1. MgSb2 (I4122), temperature: 600, bands: hse06, carriers: holes, doping: 19: r2SCAN's bands fitted to HSE06's (with spin-orbit coupling) bandgap of the input band structure (HSE06 with SOC) 1.27 eV
2. NaBiTeSe (F-43m): r2SCAN's bands fitted to HSE06's (with spin-orbit coupling) bandgap of the input band structure (HSE06 with SOC) 1.14 eV
3. ordered K0.5Na0.5AlSb4 (No. 6): r2SCAN's bands fitted to HSE06's (with spin-orbit coupling) bandgap of the input band structure (HSE06 with SOC) 0.41 eV
4. ordered Mg0.25Zn0.75Sb (No. 4), temperature: 600, bands: hse06, carriers: holes, doping: 19: r2SCAN's bands fitted to HSE06's (with spin-orbit coupling) bandgap of the input band structure (HSE06 with SOC) 0.68 eV
5. In4S3 (Pnnm), temperature: 900, bands: hse06, carriers: holes, doping: 19: r2SCAN's bands fitted to HSE06's (with spin-orbit coupling) bandgap of the input band structure (HSE06 with SOC) 1.13 eV
6. ordered Ga0.5Al0.5N (No. 26), temperature: 300, bands: hse06, carriers: holes, doping: 19: r2SCAN's bands fitted to HSE06's (with spin-orbit coupling) bandgap of the input band structure (HSE06 with SOC) 4.37 eV
7. Sn2Sb2Se5 (No. 164), temperature: 900, bands: hse06, carriers: holes, doping: 19: r2SCAN's bands fitted to HSE06's (with spin-orbit coupling) bandgap of the input band structure (HSE06 with SOC) 0.41 eV
8. Zn2SnAs2I2 (No. 115), temperature: 600, bands: hse06, carriers: electrons, doping: 19: r2SCAN's bands fitted to HSE06's (with spin-orbit coupling) bandgap of the input band structure (HSE06 with SOC) 1.55 eV
9. PbZrS3 (No. 62), temperature: 600, bands: hse06, carriers: electrons, doping: 19: r2SCAN's bands fitted to HSE06's (with spin-orbit coupling) bandgap of the input band structure (HSE06 with SOC) 1.41 eV
10. stannite Cu2ZnSiTe4 (No. 121), temperature: 900, bands: hse06, carriers: electrons, doping: 19: r2SCAN's bands fitted to HSE06's (with spin-orbit coupling) bandgap of the input band structure (HSE06 with SOC) 0.83 eV
11. Li2HgGeTe4 (No. 121), temperature: 600, bands: hse06, carriers: electrons, doping: 19: r2SCAN's bands fitted to HSE06's (with spin-orbit coupling) bandgap of the input band structure (HSE06 with SOC) 0.95 eV
12. Cs2NiTe2 (No. 55), temperature: 600, bands: hse06, carriers: electrons, doping: 21: r2SCAN's bands fitted to HSE06's (with spin-orbit coupling) bandgap of the input band structure (HSE06 with SOC) 1.71 eV
13. NaInSb2 (No. 4): r2SCAN's bands fitted to HSE06's (with spin-orbit coupling) bandgap of the input band structure (HSE06 with SOC) 0.75 eV
14. Ag2ZnO2 (No. 14): r2SCAN's bands fitted to HSE06's (with spin-orbit coupling) bandgap of the input band structure (HSE06 with SOC) 1.48 eV
15. wurtzite GaSb, temperature: 900, bands: hse06, carriers: electrons, doping: 19: r2SCAN's bands fitted to HSE06's (with spin-orbit coupling) bandgap of the input band structure (HSE06 with SOC) 0.48 eV
16. KNa3InGa3BiSb15 (No. 6): r2SCAN's bands fitted to HSE06's (with spin-orbit coupling) bandgap of the input band structure (HSE06 with SOC) 0.51 eV
17. rhombohedral GeTe, temperature: 900, bands: hse06, carriers: electrons, doping: 19: r2SCAN's bands fitted to HSE06's (with spin-orbit coupling) bandgap of the input band structure (HSE06 with SOC) 0.61 eV
18. Na3HTe (No. 221), temperature: 900, bands: hse06, carriers: holes, doping: 19: r2SCAN's bands fitted to HSE06's (with spin-orbit coupling) bandgap of the input band structure (HSE06 with SOC) 3.49 eV
19. Bi6MoO12 (No. 148), temperature: 900, bands: hse06, carriers: electrons, doping: 19: r2SCAN's bands fitted to HSE06's (with spin-orbit coupling) bandgap of the input band structure (HSE06 with SOC) 2.44 eV
20. BaMg4SnSb2 (No. 166), temperature: 900, bands: hse06, carriers: electrons, doping: 19: r2SCAN's bands fitted to HSE06's (with spin-orbit coupling) bandgap of the input band structure (HSE06 with SOC) 0.52 eV
21. GeAsTe (No. 52), temperature: 600, bands: hse06, carriers: electrons, doping: 19: r2SCAN's bands fitted to HSE06's (with spin-orbit coupling) bandgap of the input band structure (HSE06 with SOC) 1.05 eV
22. AgCuB2Se4 (No. 82), temperature: 900, bands: hse06, carriers: holes, doping: 19: r2SCAN's bands fitted to HSE06's (with spin-orbit coupling) bandgap of the input band structure (HSE06 with SOC) 2.58 eV
23. YAgTe2 (No. 160), temperature: 900, bands: hse06, carriers: holes, doping: 19: r2SCAN's bands fitted to HSE06's (with spin-orbit coupling) bandgap of the input band structure (HSE06 with SOC) 1.03 eV
24. ordered ZnSn0.5Si0.5As2 (No. 82): r2SCAN's bands fitted to HSE06's (with spin-orbit coupling) bandgap of the input band structure (HSE06 with SOC) 1.29 eV